We ran binary-encounter-Bethe (BEB) theory on G0W0 levels//ωB97X-D3(BJ) on gaseous SiO2 (name: silicon dioxide) (remark: not checked against measurements) and found that its total cross section for ionization by electron impact at 200 eV is 4.80 Å², its total cross section for ionization by electron impact at 500 eV is 2.95 Å² and its total cross section for ionization by electron impact at 1000 eV is 1.82 Å². We ran PBEsol on the band of the wag of NH2 bonded to Hf and Si (one mode per cell) at the reacting site after the step N-H* + Hf(NMe2)4 → N-Hf(NMe2)3* + HNMe2 on β-phase Si<sub>3</sub>N<sub>4</sub> (0001) surface with areal densities of 6.0 NH<sub>2</sub>/nm² and 6.0 NH/nm² (in-plane cell area of 1.5 nm²) (remark: not checked against measurements; the product may have lower forms) and found that its IR intensity per cell from the dynamic dipole normal to the surface is 23 km/mol. When C on N's site in wurtzite AlN (space group P63mc) (charge +5, C relaxed off the site, like an interstitial beside a vacancy, no free-carrier scattering, 1e20 defects/cm³) is calculated with PBEsol (partly with r²SCAN force constants) + T-matrix and Boltzmann transport (remark: the same calculation in r2SCAN missed its lab check on dopants that give free carriers; the defect's scattering is probably a little low), the average phonon-defect scattering rate at 2 THz due to force-constant changes only is 3.9 ns⁻¹, the average phonon-defect scattering rate at 3 THz due to force-constant changes only is 25 ns⁻¹, the average phonon-defect scattering rate at 4 THz due to force-constant changes only is 120 ns⁻¹, the average phonon-defect scattering rate at 6 THz due to force-constant changes only is 410 ns⁻¹, the average phonon-defect scattering rate at 8 THz due to force-constant changes only is 300 ns⁻¹ and the average phonon-defect scattering rate at 12 THz due to force-constant changes only is 240 ns⁻¹. When orthorhombic Pmc2₁ MgZnO<sub>2</sub> with Sn at 1.3×10²¹ cm⁻³ on 6.25% of Zn sites (ordered alloy, periodic dopants in charge state q = 0, undoped lattice parameters from r2SCAN, w/o SOC) is calculated with HSE06 on r²SCAN geometries (remark: not checked against measurements; the conduction band edge is ill-defined), the ΔE of the lowest split CBM level (doped minus undoped) is -1.948 eV, the spectral weight of the lowest sublevel of the split CBM is 31 %, the energy of the second-lowest split conduction-band-edge level in the doped crystal relative to the undoped edge is 0.547 eV and the unfolded spectral weight of the second-lowest component of the split conduction band minimum is 67 %. When a P<sub>Ge</sub> center in zinc-blende Si<sub>0.5</sub>Ge<sub>0.5</sub> (an ordered alloy, charge +1, Td symmetry, local vibrational mode: the 2nd highest of 2, degenerate, in a phonon gap) is calculated with r²SCAN (remark: its lab check passed, but had no case like this), the harmonic vibrational frequency is 253 1/cm and the harmonic mode frequency ω (64-site supercell, Brillouin zone sampled at one point) is 251 1/cm. When an O atom (bonded to 3 In and 1 Ga at 1.92 to 2.42 Å) in amorphous In-Ga oxide (In:Ga = 2:1) (defect-free, quenched sample 7) is calculated with HSE06 on r²SCAN geometries (remark: such values missed their lab check; a learned potential made the glass; the sign means little, as η is near 1), the ¹⁷O quadrupolar coupling constant C_Q is 2.10 MHz. We ran harmonic transition-state theory on rev-vdW-DF2 on the reaction HfCp2* → Hf(Cp)* + (Cp)* on Si-terminated HfSi(210) (axes b < c < a) (remark: this method missed its lab check on barriers; DFT didn't follow the whole path) and found that its base-10 logarithm of the forward reaction rate constant in s⁻¹ at 200 °C is 6.7, its base-10 logarithm of the forward reaction rate constant in s⁻¹ at 300 °C is 7.9, its base-10 logarithm of the forward reaction rate constant in s⁻¹ at 400 °C is 8.7 and its base-10 logarithm of the per-site reverse rate constant in s⁻¹ at 300 °C and unit coverages is 5.2. When P substitutional at the O site of freestanding single-layer BiOCl is calculated with rev-vdW-DF2 (remark: such values missed their lab check), the (2+/+) CTL above the VBM is 1.56 eV, the (2+/+) CTL below the CBM is 1.19 eV, the (+2/+1) charge transition level relative to the vacuum level is -6.10 eV, the (−/2−) CTL above the VBM is 3.61 eV, the (−/2−) CTL below the CBM is -0.86 eV and the (-1/-2) charge transition level relative to the vacuum level is -4.05 eV. When (Zn, Hf)-codoped w-AlN with Zn on 8.33% and Hf on 8.33% of cation sites (biaxially strained (+2%) (0001) film, single Al<sub>40</sub>Zn<sub>4</sub>Hf<sub>4</sub>N<sub>48</sub> SQS, coherent polarization reversal through the layered hexagonal phase) is calculated with LDA (remark: the same calculation in r2SCAN+rVV10 missed its lab check; real films switch at far lower fields), the intrinsic coercive field for forward switching, from the steepest slope of the energy path is 20.5 MV/cm and the ideal coercive field from the steepest point of the switching energy profile, backward is 20.8 MV/cm. We ran HSE06 on r²SCAN+rVV10 geometries on an isolated slab with 6 metal-atom layers built from bulk ferroelectric Pca21 ZrO<sub>2</sub> in the (001) orientation (polar axis c, each side gains 1 HCl for every 27 Å² cell, face names follow the film's polarization when cut) (remark: not checked against measurements; the film left that phase as it relaxed, and what it became depends on the search; rough, as the bare film leaves this phase) and found that its ΔE<sub>ads</sub> per HCl vs. the bare slab (exothermic if negative) is -1.771 eV. We ran PBEsol ΔSCF on r²SCAN+rVV10 geometries on a surface N atom (bonded to 5 Ti, and to Al of the adsorbate; level with the adsorbate-free surface's top heavy atom) beside the adsorbed product of the step AlMe3 → AlMe2* + Me* on bare TiN (100) substrate (surface coverage 0.86 nm⁻²) (remark: its lab check passed, but had no case like this; the program warned about the relaxation's electronic state; the product may have lower forms) and found that its N 1s core-level binding energy (CLBE, Fermi-level reference, aligned to one measured peak) is 397.38 eV and its N 1s binding energy shift relative to the substrate peak is -0.06 eV. We ran r²SCAN on N on C's site next to O on C's site in 4H-SiC (space group P63mc) (on the hexagonal site of C and the quasi-cubic site of C, net spin 1 μB at charge 0 and 0 μB at charge -1, in a metastable form at charge 0) (remark: one charge is never the lowest (negative U); it has rearranged away from the named sites; from an extrapolated curve; such values missed their lab check) and found that its energy released on relaxing charge state -1 from the equilibrium geometry of charge state 0 to its own is 1.02 eV. We ran LAK on r²SCAN geometries on an In atom (bonded to 6 O; 3.46 Å from the defect) at an O vacancy with two H 2.1 and 4.1 Å away (charge +2; as one H on metal and a hydroxyl; the missing O was bonded to 1 In and 2 Ga; the metals nearest to the vacant site are Ga at 2.4 Å, In at 2.5 Å, Ga at 2.6 Å, In at 3.2 Å and In at 3.3 Å) in amorphous multicomponent oxide with In, Ga and Zn cations in a mole ratio of 3:2:1 (remark: such values missed their lab check, which had only other elements; a learned potential made the glass) and found that its C_Q(¹¹⁵In) is -308 MHz. When a freestanding rutile-type GeO<sub>2</sub> (P42/mnm) nanosheet with (110) faces and a thickness of 4 cation layers (each face: 1 O sites substituted by 2 Cl per site, 2×1 cell, 36 Å²) is calculated with r²SCAN on r²SCAN+rVV10 geometries (remark: not checked against measurements), the E<sub>surf</sub> (mean of both faces, relative to the crystal and free HCl and H2O at 0 K) is 0.7 J/m², the formation energy relative to bulk rutile (P42/mnm) phase and gas-phase HCl and H<sub>2</sub>O at 0 K is 190.2 meV per cation, the E<sub>sub</sub> per substitution of 2 Cl for one O on the pristine slab, using HCl and producing H<sub>2</sub>O (negative when energetically favoured) is -1.065 eV and the magnitude of the vacuum-level step across the film is 0.00 eV. When Al_W–V_Se complex in free-standing monolayer 2H-WSe<sub>2</sub> is calculated with rev-vdW-DF2 (remark: not checked against measurements), the E<sub>b</sub> for neutral defects (positive if bound) is 1.08 eV. When perovskite CaTiO3 with 1 K for Ca and 1 Nb for Ti in 8 formula units (one quasi-random cell, stress-free, space group P1, pseudocubic axes a ≤ b ≤ c) is calculated with PBEsol (remark: not checked against measurements; the perovskite cell's tilts and polarity may come from its cation order; includes local shifts around the defects), the mean polar off-centring of titanium along the a axis is 0.022 angstrom, the average Ti polar off-centering along b is 0.043 angstrom and the average c-axis polar displacement of titanium atoms is 0.076 angstrom. We ran DD-r²SCAN on a vacancy of Al in zinc-blende AlAs (space group F-43m) (net spin 3 μB at charge 0 and 2 μB at charge -1) (remark: the spin is unsure; such barriers missed their lab check, and real ones can be far lower) and found that its activation barrier for capture of an electron at charge 0, Marcus model is 1.25 eV and its hole capture barrier from Marcus theory (initial charge state -1) is 0.25 eV. We ran RPBE//r²SCAN+rVV10 on the etch step (*O)3Si(OH) + HF(g) + H2O(g) → (*O)3SiF + H2O(g) + H2O(g) (HF replacing OH, with H2O as the proton's relay) on amorphous SiO<sub>2</sub> surface bearing 1.4 free OH groups per square nanometer (reacting Si initially has O nearest neighbors at 1.62, 1.63, 1.65 and 1.66 Å and loses its bond to the one at 1.62 Å, 1.45 nm² cell) (remark: not checked against measurements; one patch of a glass that a learned potential made; one site of one small amorphous model; the surface is metastable, as it has a lower form) and found that its pre-reaction coadsorption energy of the two molecules (negative values indicate binding) is -0.62 eV, its reaction energy ΔE<sub>r</sub> (free reactants → free products) is -0.44 eV, its energy of the adsorbed products relative to the separated reactants is -0.51 eV and its energy required to desorb both gaseous products is 0.07 eV. When an O atom (bonded to 2 In, 1 Ga and 1 Zn; 2.79 Å from the defect) at an O vacancy with one H 3.6 Å away (charge -1; as H on metal; the missing O was bonded to 2 In and 1 Zn; the metals nearest to the vacant site are In at 1.6 Å, In at 2.1 Å, In at 2.2 Å, Zn at 2.6 Å and Zn at 3.1 Å) in amorphous multicomponent oxide with In, Ga and Zn cations in a mole ratio of 3:1:1 is calculated with HSE06 on r²SCAN geometries (remark: such values missed their lab check; a learned potential made the glass; it may ionize in a larger cell; metals trap two of the electrons, and in HSE06 such forms are almost never as stable as charge +1), the ¹⁷O quadrupolar coupling constant C_Q is -2.20 MHz. When the reaction SiH3Cl(g) → SiH2Cl* + H* (dissociative adsorption) at the two atoms of the upper terrace's last dimer (bare Si and bare Si) on otherwise hydrogen-covered silicon (001)-(2×1) surface with SB steps in the rebonded configuration (A = 4.73 nm² per surface cell) is calculated with transition-state theory on HSE06-D3(BJ)//r²SCAN+rVV10 with a CCSD(T) cluster correction (remark: r2SCAN+rVV10 missed its lab check on barriers), the log10 of the rate in s⁻¹ per unoccupied site for gas-phase reactant at 1 Torr crossing the barrier at 400 °C is 0.0, the log10 of the rate in s⁻¹ per unoccupied site for gas-phase reactant at 1 Torr crossing the barrier at 600 °C is 0.4, the log10 of the rate in s⁻¹ per unoccupied site for gas-phase reactant at 1 Torr crossing the barrier at 800 °C is 0.8, the log10 of the rate in s⁻¹ per unoccupied site for gas-phase reactant at 1 Torr crossing the barrier at 1000 °C is 1.0, the lg(k/s⁻¹), adsorbed state → TS, at 400 °C is 7.1 and the lg(k/s⁻¹), adsorbed state → TS, at 600 °C is 8.0. We ran rev-vdW-DF2 on the reaction AlH(N(CH3)2)2* → AlH(N(CH3)2)* + N(CH3)2* on Al/Cu-terminated θ-CuAl2(101) and found that its r(Al···N) of the scissile bond in the transition structure is 2.97 angstrom, its ν‡ (magnitude of the imaginary frequency, fixed slab) is 95 1/cm, its Bader charge on the adsorbate in the transition state (net) is -0.63 e and its zero-point energy contribution to the forward activation barrier is -0.07 eV. When gaseous Co(CH3N(CH3)NH)(CO)3 is calculated with ωB97X-D3(BJ), the net dipole moment is 4.41 D. We ran r²SCAN on a Rh<sub>Hf</sub> center in m-HfO<sub>2</sub> and found that its closest rhodium–oxygen distance, charge state -5 is 1.96 angstrom and its off-centre displacement of the Rh atom at charge -5 is 1.34 angstrom. When an O atom (bonded to 2 In and 2 Zn; 3.82 Å from the defect) at an O vacancy (charge 0; the missing O was bonded to 1 In and 2 Zn; nearest metals Zn at 1.6 Å, Zn at 1.6 Å, In at 2.1 Å, Zn at 2.8 Å and In at 3.0 Å) in amorphous multicomponent oxide with In, Ga and Zn cations in a mole ratio of 1:1:2 is calculated with r²SCAN (remark: not checked against measurements; a learned potential made the glass; with the core hole its sign may differ), the O 1s BE shift (initial state only) vs. mean O BE of the defect-free film is -0.06 eV and the O 1s binding energy shift in the initial-state approximation, relative to the same atom without the defect is -0.01 eV.